When tetragonal Rh₈Co(100) surface (space group I4/mmm, no. 139) (8.0-Å-thick slab) is calculated with r2SCAN meta-GGA (remark: not the ground state; doubtful), the net magnetization is 0.44 μ_B/atom. We ran GGA-PBEsol on tetragonal TiNi₂Ga(110) surface (space group P4/mmm, no. 123) (4.3-Å-thick slab) and found that its E_vac − E_F is 4.38 eV. We ran GGA-PBEsol on a neutral Ta-site vacancy (next to 4 Al, 4 Ru and 4 Ta) in tetragonal Ta₃Ru₂Al (space group P4/mmm, no. 123) (supercell size: 24 atoms, reference: pure elements) and found that its defect formation energy is 2.19 eV. When Tl on the In site (site 2 of 3) in orthorhombic Hf₆In₅Sb (space group Cmmm, no. 65) (1 of 15 replaced) is calculated with GGA-PBEsol, the electronic DOS in a window of about ±0.4 eV centered on the Fermi energy is 0.616 states/eV per atom.